Relaxed structures from a DFT study of these cases:
- a 2-atom Nb cluster on bare Si(100), with buckled dimers (p(2×2))
- a single Nb adatom on bare Si(100), with buckled dimers (p(2×2))
- a 3-atom Nb cluster on bare Si(100), with buckled dimers (p(2×2))
- a 4-atom Nb cluster on bare Si(100), with buckled dimers (p(2×2))
- a 5-atom Nb cluster on bare Si(100), with buckled dimers (p(2×2))
- a 6-atom Nb cluster on bare Si(100), with buckled dimers (p(2×2))

They can include metastable forms and reference structures, such as a clean host or a free molecule. Learned potentials proposed many of the starting structures, and made any amorphous part.

A slab (H16Nb6Si56), relaxed in rev-vdW-DF2 with the first 32 atoms held:
78
Lattice="10.8715 0 0 0 10.8715 0 0 0 27.7" pbc="T T F"
H 0.814 0.798 2.007
H 6.227 0.815 2
H 1.92 1.904 2.007
H 7.338 1.927 2
H 3.515 3.532 2.007
H 8.969 3.509 2
H 4.622 4.638 2.007
H 10.08 4.621 2
H 6.25 6.233 2.007
H 0.791 6.251 2
H 7.356 7.34 2.007
H 1.903 7.362 2
H 3.533 8.945 2
H 8.951 8.968 2.007
H 4.644 10.056 2
H 10.057 10.074 2.007
Si 0 0 2.928
Si 5.436 0 2.928
Si 2.718 2.718 2.928
Si 8.154 2.718 2.928
Si 0 5.436 2.928
Si 5.436 5.436 2.928
Si 2.718 8.154 2.928
Si 8.154 8.154 2.928
Si 4.077 1.359 4.287
Si 9.513 1.359 4.287
Si 1.359 4.077 4.287
Si 6.795 4.077 4.287
Si 4.077 6.795 4.287
Si 9.513 6.795 4.287
Si 1.359 9.513 4.287
Si 6.795 9.513 4.287
Si 0.038 2.682 5.647
Si 5.436 2.709 5.649
Si 2.737 5.43 5.65
Si 8.114 5.478 5.647
Si 10.87 8.168 5.65
Si 8.15 10.867 5.649
Si 5.394 8.192 5.673
Si 2.752 10.833 5.673
Si 9.461 4.029 6.919
Si 1.406 1.323 7.003
Si 6.705 1.266 7.027
Si 4.099 4.081 7.002
Si 6.756 6.845 7.004
Si 1.439 6.871 7.005
Si 9.521 9.532 7.003
Si 4.091 9.53 7.174
Si 0.003 5.435 8.158
Si 2.822 2.641 8.333
Si 8.102 2.664 8.264
Si 8.076 8.259 8.333
Si 5.404 5.486 8.357
Si 0.051 10.84 8.358
Si 5.452 0.016 8.631
Si 2.708 8.141 8.592
Si 1.282 3.834 9.612
Si 9.268 6.72 9.615
Si 9.558 1.352 9.681
Si 6.785 4.118 9.679
Si 4.057 1.448 9.931
Si 4.097 6.69 9.911
Si 1.256 9.531 9.909
Si 6.886 9.494 9.931
Nb 9.519 4.08 10.058
Nb 0.969 6.407 10.372
Si 3.12 4.816 11.18
Si 10.256 8.556 11.182
Si 2.466 0.235 11.298
Si 0.783 1.869 11.277
Si 5.115 3.206 11.259
Si 7.312 6.205 11.258
Si 5.682 7.892 11.297
Si 8.646 10.55 11.258
Nb 9.344 2.112 12.131
Nb 7.555 3.902 12.127
Nb 0.671 4.33 12.104
Nb 9.769 6.107 12.103

A slab (H16Nb6Si56), relaxed in PBEsol with the first 32 atoms held:
78
Lattice="10.8715 0 0 0 10.8715 0 0 0 27.7" pbc="T T F"
H 0.814 0.798 2.007
H 6.227 0.815 2
H 1.92 1.904 2.007
H 7.338 1.927 2
H 3.515 3.532 2.007
H 8.969 3.509 2
H 4.622 4.638 2.007
H 10.08 4.621 2
H 6.25 6.233 2.007
H 0.791 6.251 2
H 7.356 7.34 2.007
H 1.903 7.362 2
H 3.533 8.945 2
H 8.951 8.968 2.007
H 4.644 10.056 2
H 10.057 10.074 2.007
Si 0 0 2.928
Si 5.436 0 2.928
Si 2.718 2.718 2.928
Si 8.154 2.718 2.928
Si 0 5.436 2.928
Si 5.436 5.436 2.928
Si 2.718 8.154 2.928
Si 8.154 8.154 2.928
Si 4.077 1.359 4.287
Si 9.513 1.359 4.287
Si 1.359 4.077 4.287
Si 6.795 4.077 4.287
Si 4.077 6.795 4.287
Si 9.513 6.795 4.287
Si 1.359 9.513 4.287
Si 6.795 9.513 4.287
Si 0.011 2.727 5.63
Si 5.42 2.727 5.63
Si 8.157 5.452 5.63
Si 5.403 8.174 5.643
Si 2.733 10.844 5.642
Si 8.168 10.851 5.63
Si 2.681 5.471 5.658
Si 0.04 8.111 5.657
Si 1.357 1.337 6.938
Si 4.054 4.095 6.939
Si 6.769 6.798 6.938
Si 9.535 9.484 6.939
Si 6.749 1.309 6.952
Si 9.648 4.218 6.988
Si 1.383 6.814 7.149
Si 3.975 9.417 7.08
Si 8.225 2.787 8.086
Si 2.657 2.76 8.236
Si 8.198 8.09 8.238
Si 5.35 5.508 8.264
Si 0.074 10.784 8.262
Si 5.377 10.816 8.311
Si 0.04 5.475 8.597
Si 2.689 8.126 8.657
Si 9.607 1.263 9.594
Si 4.08 1.493 9.576
Si 6.701 4.168 9.596
Si 6.927 9.517 9.57
Nb 6.995 1.557 9.873
Si 1.52 4.007 9.866
Si 4.14 6.651 9.889
Si 9.444 6.952 9.87
Si 1.214 9.575 9.89
Nb 9.263 3.822 10.257
Si 2.488 0.376 11.08
Si 0.627 2.146 11.138
Si 7.583 6.052 11.137
Si 5.818 7.92 11.079
Si 4.943 3.06 11.152
Si 8.489 10.383 11.153
Si 3.232 4.886 11.33
Si 10.317 8.672 11.331
Nb 5.099 10.527 11.304
Nb 9.098 1.847 12.042
Nb 7.279 3.654 12.047
Nb 6.447 1.02 12.527

A slab (H16Nb6Si56), relaxed in rev-vdW-DF2 with the first 32 atoms held:
78
Lattice="10.8715 0 0 0 10.8715 0 0 0 27.7" pbc="T T F"
H 0.814 0.798 2.007
H 6.227 0.815 2
H 1.92 1.904 2.007
H 7.338 1.927 2
H 3.515 3.532 2.007
H 8.969 3.509 2
H 4.622 4.638 2.007
H 10.08 4.621 2
H 6.25 6.233 2.007
H 0.791 6.251 2
H 7.356 7.34 2.007
H 1.903 7.362 2
H 3.533 8.945 2
H 8.951 8.968 2.007
H 4.644 10.056 2
H 10.057 10.074 2.007
Si 0 0 2.928
Si 5.436 0 2.928
Si 2.718 2.718 2.928
Si 8.154 2.718 2.928
Si 0 5.436 2.928
Si 5.436 5.436 2.928
Si 2.718 8.154 2.928
Si 8.154 8.154 2.928
Si 4.077 1.359 4.287
Si 9.513 1.359 4.287
Si 1.359 4.077 4.287
Si 6.795 4.077 4.287
Si 4.077 6.795 4.287
Si 9.513 6.795 4.287
Si 1.359 9.513 4.287
Si 6.795 9.513 4.287
Si 0.013 2.724 5.644
Si 5.418 2.734 5.639
Si 8.155 5.454 5.644
Si 8.174 10.85 5.639
Si 2.683 5.467 5.674
Si 0.036 8.114 5.673
Si 5.407 8.169 5.658
Si 2.729 10.847 5.658
Si 1.357 1.339 6.974
Si 6.763 1.323 6.959
Si 4.053 4.091 6.973
Si 9.628 4.197 7.009
Si 6.771 6.797 6.974
Si 9.531 9.485 6.973
Si 3.982 9.422 7.099
Si 1.378 6.81 7.171
Si 8.217 2.78 8.166
Si 2.669 2.748 8.29
Si 5.353 5.501 8.31
Si 8.185 8.104 8.29
Si 0.066 10.789 8.31
Si 5.397 10.833 8.315
Si 0.025 5.46 8.623
Si 2.69 8.126 8.681
Si 4.076 1.452 9.642
Si 6.888 9.512 9.639
Si 9.596 1.252 9.669
Si 6.687 4.159 9.67
Si 1.513 4.002 9.916
Si 4.125 6.646 9.937
Si 9.438 6.949 9.916
Si 1.21 9.561 9.937
Nb 6.968 1.53 9.979
Nb 9.236 3.802 10.38
Si 2.475 0.35 11.167
Si 0.637 2.148 11.236
Si 4.914 3.045 11.237
Si 7.585 6.071 11.235
Si 5.789 7.91 11.165
Si 8.479 10.35 11.239
Si 3.182 4.916 11.429
Si 10.35 8.618 11.429
Nb 5.078 10.51 11.453
Nb 9.1 1.827 12.144
Nb 7.263 3.666 12.146
Nb 6.44 1.006 12.671
